InGa3N4 (Cm) | r²SCAN | relative change in cell parameter a (%) for a relative volume change of 1% 0.33 | Δb/b (%) per 1% ΔV/V 0.35 | percent change in lattice parameter c per 1% change in volume 0.33
BaSi2 (P4332), valence-band holes | HSE06 + spin-orbit coupling | 300 K Seebeck coefficient when doped to 1e+18 carriers per cubic centimeter 452 μV/K | 300 K Seebeck coefficient when doped to 1e+19 carriers per cubic centimeter 261 μV/K | 300 K Seebeck coefficient when doped to 1e+20 carriers per cubic centimeter 107 μV/K | 300 K Seebeck coefficient when doped to 1e+21 carriers per cubic centimeter 19 μV/K
BaY2CuO5 (Pnma), at 300 kelvin | r²SCAN | lattice component of thermal conductivity (κl) 3.9 W m-1 K-1 | isotopically pure κph 3.9 W m-1 K-1 | κph with boundary scattering for 100 nm grains 2.8 W m-1 K-1 | lattice heat diffusivity 1.5 mm²/s | volumetric heat capacity at constant volume 2.53 MJ/(m³ K) | heat-capacity-weighted anharmonic phonon linewidth as a percentage of frequency 2.2
Sr2Sn(Se4)(OH)6·6H2O (P-1) | r2SCAN + spin-orbit coupling (remark: The undoped crystal's own electrons and holes change the coefficient by 10 μV/K or more up to 10¹⁸ per cm³ at 600 K and up to 10¹⁹ at 900 K, and the second set's often at heavier doping and lower temperature too. Those values, of which some even have their sign reversed, hang on the gap, and on giving electrons and holes the same relaxation time. r2SCAN usually makes a gap too narrow. HSE06 gives these bands a gap of 1.45 eV) | intrinsic thermopower at 600 K with a scattering rate proportional to the density of states -711 μV/K | intrinsic thermopower at 900 K with a scattering rate proportional to the density of states -509 μV/K
GdInO3 (P63cm) | r²SCAN | rms vibrational amplitude of gadolinium in the c direction at 298 K 0.070 Å | square root of the mean-square displacement (MSD) of Gd along an axis normal to c at 298 K 0.063 Å | rms vibrational amplitude of indium in the c direction at 298 K 0.059 Å | square root of the mean-square displacement (MSD) of In along an axis normal to c at 298 K 0.069 Å | rms vibrational amplitude of oxygen in the c direction at 298 K 0.076 Å | square root of the mean-square displacement (MSD) of O along an axis normal to c at 298 K 0.079 Å
Y4Te3Se4 (C2/m), electrons | r2SCAN + spin-orbit coupling | 900 K Seebeck coefficient when doped to 1e+18 carriers per cubic centimeter -728 μV/K | 900 K Seebeck coefficient when doped to 1e+19 carriers per cubic centimeter -531 μV/K | 900 K Seebeck coefficient when doped to 1e+20 carriers per cubic centimeter -333 μV/K | 900 K Seebeck coefficient when doped to 1e+21 carriers per cubic centimeter -131 μV/K
Gd4B4O11F2 (C2/c) | r²SCAN | vibrational contribution to the free energy at 50 K 90 meV atom⁻¹ | vibrational contribution to the free energy at 100 K 89 meV atom⁻¹ | vibrational contribution to the free energy at 200 K 81 meV atom⁻¹ | vibrational contribution to the free energy at 298 K 66 meV atom⁻¹ | vibrational contribution to the free energy at 600 K -9 meV atom⁻¹ | vibrational contribution to the free energy at 1000 K -161 meV atom⁻¹
AgAl3As2Se2 (P-4m2), electrons in the conduction band | HSE06 + spin-orbit coupling | peak thermoelectric power factor per relaxation time at 300 K 6.2 ×10¹⁰ W/(m K² s) | peak thermoelectric power factor per relaxation time at 600 K 26 ×10¹⁰ W/(m K² s) | peak thermoelectric power factor per relaxation time at 900 K 55 ×10¹⁰ W/(m K² s)
Ca2BN2Cl (Pnma), at 600 kelvin | r²SCAN | cubic anharmonic force as a percentage of the harmonic force at classical thermal displacements 23 | 100 × τ_4ph⁻¹/τ_total⁻¹ for heat-carrying modes 20 | coherence contribution to lattice thermal conductivity in percent 21
CaLa2SnO6 (R-3) | r²SCAN | low-frequency dielectric constant 28.4
TmAgSi (P-62m) | r2SCAN + spin-orbit coupling (remark: The undoped crystal's own electrons and holes change the coefficient by 10 μV/K or more up to 10²¹ per cm³ at 300 K, up to 10²¹ at 600 K and up to 10²¹ at 900 K, and the second set's often at heavier doping and lower temperature too. Those values, of which some even have their sign reversed, hang on the overlap, and on giving electrons and holes the same relaxation time. r2SCAN can close a real gap. In the DFT code and without spin-orbit coupling, HSE06 gives these bands no gap) | Seebeck coefficient S of the undoped material at 300 K -15 μV/K | Seebeck coefficient S of the undoped material at 600 K -15 μV/K | Seebeck coefficient S of the undoped material at 900 K -7 μV/K
AgGa2AsSe2 (I-4m2), electrons in the conduction band | HSE06 + spin-orbit coupling | 600 K Seebeck coefficient when doped to 1e+18 carriers per cubic centimeter -297 μV/K | 600 K Seebeck coefficient when doped to 1e+19 carriers per cubic centimeter -128 μV/K
Ba2Pd(AsO4)2 (C2/m) | r²SCAN (remark: without LO-TO splitting) | highest Γ-point phonon frequency 891 cm⁻¹
Fe2AlB2 (Cmmm), at 300 K | r²SCAN | wavenumber below which vibrational modes carry 50% of the heat current 163 cm⁻¹ | wavenumber below which vibrational modes carry 90% of the heat current 255 cm⁻¹
ScAsO3 (C2/c), at 600 kelvin | r²SCAN | wavenumber below which vibrational modes carry 50% of the heat current 58 cm⁻¹ | wavenumber below which vibrational modes carry 90% of the heat current 204 cm⁻¹
Ru7IrO16 (Immm) | r²SCAN | relative change in cell parameter a (%) for a relative volume change of 1% 0.40 | Δb/b (%) per 1% ΔV/V 0.41 | percent change in lattice parameter c per 1% change in volume 0.19